gas-phase reaction Ti(tBu)(OMe)3 → TiH(OMe)3 + Me2C=CH2 / ωB97M(2)//PBE0-D3(BJ) (remark: not checked against measurements) / single-step enthalpy barrier at 298 K 155.0 kJ mol⁻¹
clean (111) facet of Cu, reaction Hf(NMe2)4 → Hf(NMe2)3* + NMe2* (Hf(NMe2)4 = tetrakis(dimethylamido)hafnium) at a full inhibitor layer of pyridine (bound by pyridine → C5H4N* + ½ H2; 4.7 per nm²), 1.48 nm² cell, gas at 10 Pa / transition-state theory on optB88-vdW//r2SCAN+rVV10 (remark: not checked against measurements; from a constrained structure, not a true saddle; the inhibitors move aside, over an unknown barrier; with estimated vibrations) / lg(k/s⁻¹) for the reaction starting from the adsorbed state, 250 °C -31.5
clean (0001) facet of Ru, reaction Ru(dmpd)2 → C14H21Ru* + H* (by C-H scission; Ru(dmpd)2 = bis(2,4-dimethylpentadienyl)ruthenium) at a full inhibitor layer of (dimethylamino)trimethylsilane (bound by SiMe3(NMe2) → SiC5H14N* + ½ H2; 1.9 per nm²), less one molecule per cell,, 1.57 nm² cell, gas at 10 Pa / transition-state theory on optB88-vdW//r2SCAN+rVV10 (remark: not checked against measurements; the inhibitors move aside, over an unknown barrier; with estimated vibrations) / Arrhenius activation energy referenced to the adsorbed state at 250 °C 0.09 eV / lg(k/s⁻¹) for the reaction starting from the adsorbed state, 250 °C 12.2 / log10 of the back-reaction rate constant in s⁻¹ at 250 °C 6.6 / log10 of the reaction probability per impingement at T = 250 °C 0.0
Ti(N(CH3)2)3Cp adsorbed on Si/Ti-terminated C54-TiSi2(131) (axes a < b < c) / rev-vdW-DF2 (remark: some starts fell apart, so it may be short-lived) / ΔE_ZPE,ads 0 eV / q_Bader(ads) -0.25 e / Δφ on adsorption at 1.84 nm² per adsorbate -0.93 eV / top harmonic vibrational frequency of the adsorbed species 3144 cm-1
bare NiAl(110), surface Al atom (bonded to 6 Ni and 4 Al, and to C of the adsorbate; level with the adsorbate-free surface's top heavy atom; one of 2 alike) beside intact adsorbed CF, coverage 1.08 per nm² / r2SCAN ΔSCF on r2SCAN+rVV10 geometries (remark: its lab check passed, but had no case like this; at best metastable, as a reacted form is lower) / Al 2p3/2 BE shift from the substrate signal 0.10 eV / ΔBE_initial(Al 2p3/2) vs. substrate peak 0.29 eV / final-state contribution to the Al 2p3/2 core-level shift relative to the substrate peak -0.19 eV
the gas-phase protolysis MoO2Br2 + HN(CH3)2 → MoO2(N(CH3)2)Br + HBr / transition-state theory with Eckart tunneling on CCSD(T)//ωB97X-D3(BJ) (remark: the same calculation in ωB97M-V missed its lab check on rates; its basis overbinds saddles with such heavy atoms, so the barrier is probably too low) / log10(k_∞/cm³ molecule⁻¹ s⁻¹) at 100 °C -19.6 / log10(k_∞/cm³ molecule⁻¹ s⁻¹) at 200 °C -18.6 / log10(k_∞/cm³ molecule⁻¹ s⁻¹) at 300 °C -17.8 / log10(k_∞/cm³ molecule⁻¹ s⁻¹) at 400 °C -17.3
clean (110) facet of Mo, reaction [C4H4N]* + MoCl5 → Cl* + [C4H4N]MoCl4* at a full inhibitor layer of pyrrole (bound by pyrrole → C4H4N* + ½ H2; 4.6 per nm²), 1.54 nm² cell, gas at 10 Pa / transition-state theory on r2SCAN+rVV10 (remark: not checked against measurements; an unconfirmed saddle; each molecule is taken to wait as the bound ion; the adsorbed precursor is ionized, so this holds only at about one per cell; with estimated vibrations) / log10 of the attempt frequency for reaction from the adsorbed state in s⁻¹ at 400 °C 12.0 / lg(k/s⁻¹) for the reaction starting from the adsorbed state, 400 °C 0.6
H-terminated Si(110) (one H per surface Si atom), etch step (*Si)SiCl3 + HCl(g) → *SiH + SiCl4(g) (HCl breaking the last Si-Si back bond; once the site has reacted with 2 HCl), 1.25 nm² cell / rev-vdW-DF2//r2SCAN+rVV10 (remark: not checked against measurements; may include the relief of strain in an etched pit) / reaction energy ΔE_r (free reactants → free products) -2.90 eV
one Ru atom on free-standing graphene with a six-atom hole (one ring), where it lands, in a periodic sheet of 66 atoms / r2SCAN+rVV10 / work function on the adatom side of the sheet 4.78 eV
reaction Al(CH3CH(CH2)CH3)2(Me-amd)* → Al(CH3CH(CH2)CH3)(Me-amd)* + CH3CH(CH2)CH3* on Al-terminated RuAl(100), Me-amd: N,N'-dimethylacetamidinate / rev-vdW-DF2 / Al-C separation at the saddle point for the dissociating bond 3.73 Å / magnitude of the imaginary frequency at the transition state in the rigid-slab approximation 142 cm-1 / q_ads(TS), net Bader charge -0.52 e / zero-point energy contribution to the forward activation barrier -0.08 eV
the aqueous cleavage of the Si-N bond of Si(NH2)3-NHBH2 (a cluster model of SiBN) by H3PO4, 3 further explicit waters, etchant at 1 mol/L, associative path / LC-ωPBE-D3(BJ)/SMD//B3LYP-D4 (remark: this method missed its lab check) / reactant-complex free energy at 25 °C, referenced to the free reactants -14.9 kJ mol⁻¹ / ΔG at 25 °C from the separated reactants to the first transition state (Si–O bond formation with hydrogen transfer) 16.6 kJ mol⁻¹ / Gibbs free energy of the first intermediate (adduct) relative to the separated reactants at 25 °C -78.6 kJ mol⁻¹ / Gibbs free energy of the second transition state (H transfer) relative to the separated reactants at 25 °C 14.0 kJ mol⁻¹ / Gibbs free energy of the second intermediate (adduct) relative to the separated reactants at 25 °C 12.6 kJ mol⁻¹ / G(TS3, Si-N breaking) − ΣG(isolated reactants) at 25 °C 19.6 kJ mol⁻¹
third intermediate in the aqueous cleavage of the Si-N bond of Si(OH)2-NH in the ring Si(OH)2NH(SiH2NH)2 (a cluster model of silicon nitride) by H3PO4, 3 further explicit waters, etchant at 1 mol/L, associative path; at this point: adduct / B3LYP-D4/C-PCM / Si(central)–N(leaving) bond length 2.035 Å